DFT results

crystal, space group, theory, heat of formation [eV per atom]
Ti8Si, I4/mmm, r²SCAN, -0.16
SrCeCu2Ge2, P-3m1, r²SCAN, -0.61